Calculated properties

Q: What does scalar-relativistic PBE0 give for the iron–rhenium neutral-atom pair in isolation (lowest state identified, atoms colliding head-on, vs. initial relative kinetic energy) (remark: not checked against measurements; lacks spin-orbit coupling, which matters here)?
A: The closest-approach distance at 1 eV is 1.842 angstrom, the closest-approach distance at 3 eV is 1.657 angstrom, the closest-approach distance at 10 eV is 1.447 angstrom, the closest-approach distance at 30 eV is 1.263 angstrom and the closest-approach distance at 100 eV is 1.047 angstrom.

Task: estimate the RPBE//rev-vdW-DF2 result for the reaction SiH2I2* → SiHI2* + H* on Ni/Si-terminated NiSi(010) (axes b < a < c).
Answer: activation barrier relative to the adsorbed reactant 0.08 eV and apparent activation barrier, referenced to the gas-phase reactant -0.14 eV

Task: estimate the r²SCAN with semicore states result for an In atom (bonded to 6 O at 2.05 to 2.54 Å) in amorphous oxide of In and Ga in the atomic ratio 1:1 (sample 1, generated by quenching, no defect introduced) (remark: such values missed their lab check, which had only other elements; a learned potential made the glass).
Answer: ¹¹⁵In quadrupolar coupling constant C_Q 324 MHz

Task: estimate the ωB97M-V/SMD//B3LYP-D4 with no outer waters result for aqueous [ZrF7]³⁻ (capped octahedral, singlet).
Answer: ε_HOMO -10.691 eV, lowest unoccupied MO energy (orbital may be spatially diffuse) 1.088 eV, solvation free energy (continuum model) -1822.2 kJ mol⁻¹ and magnitude of the dipole moment with the center of mass as origin 1.06 D